First-principles data

| Crystal | Space group | Case | Functional | Remark | Heat of formation [eV/atom] | lab value |
|---|---|---|---|---|---|---|
| monoclinic Cd2TeSSe4 | C2/m | 2/2 superlattice | hybrid DFT (HSE06) | doubtful: it includes the strain energy of another functional's geometry | -0.1 | - |
| tetragonal HfMn2AsP | P4/mmm | 1/1 superlattice | OFR2 | doubtful: it includes the strain energy of another functional's geometry | -0.5 | - |
| triclinic Ag2SnAsSe2S2 | P1 | 2/2 superlattice | PET-OMAD-S (machine-learned potential) | - | -0.2 | - |
| monoclinic V2CoIrNi2Si6 | Pm | 1/1 superlattice | hybrid DFT (HSE06) | - | -0.4 | - |
| orthorhombic NbRuIrCu | Pmmm | - | RPA@r2SCAN | - | -0.2 | - |
| hexagonal TaMoC2 | P-6m2 | 1/1 superlattice | MS-PBEl | doubtful: it includes the strain energy of another functional's geometry | -0.1 | - |
| monoclinic MoNi3Cu2Pd2 | Pm | 2/2 superlattice | r2SCAN+rVV10 | doubtful: it includes the strain energy of another functional's geometry | 0.1 | - |
| triclinic BaSrO4 | P-1 | 2/2 superlattice | DFT (PBEsol) | - | -2.0 | - |
| tetragonal SrLu2H8 | P4/mmm | - | DFT (PBEsol) | - | -0.4 | - |
| hexagonal Ru2BC | P-6m2 | 2/2 superlattice | DFT (r2SCAN) | - | 0.1 | - |
| orthorhombic Cu2CdGeSe2S2 | Fmm2 | 1/1 superlattice | hybrid DFT (HSE06) | - | -0.5 | - |
| Ge3SSeTe | Imm2 | - | DFT (PBEsol) | - | -0.2 | - |
| orthorhombic CdHgZn4Se2Te4 | C222 | 1/1 superlattice | r2SCAN+SOC | doubtful: it includes the strain energy of another functional's geometry | -0.4 | - |
| hexagonal MnMoIr6 | P-6m2 | 1/1 superlattice | TM | doubtful: it includes the strain energy of another functional's geometry | -0.2 | - |
| 1T-TaS2 | P-3m1 | - | DFT (r2SCAN) | doubtful: it includes the strain energy of another functional's geometry | -1.2 | TaS2 (phase not stated): formation enthalpy = -84.6 kcal/mol (298 K) |
| tetragonal Hf2AuAl | I4/mmm | - | TPSS | doubtful: it includes the strain energy of another functional's geometry | -0.4 | - |